[DFT-HSE06] theta-Al₂O₃, interstitial S (Sᵢ) diffusion, path: the lowest for long-range travel along one line, charge -2 (remark: not checked against measurements): lowest principal value of the saddle's elastic dipole less the ground state's orientation average (positive if it expands the crystal) = -15.6 eV, middle principal value of the saddle's elastic dipole less the ground state's orientation average (positive if it expands the crystal) = -0.2 eV, highest principal value of the saddle's elastic dipole less the ground state's orientation average (positive if it expands the crystal) = 16.5 eV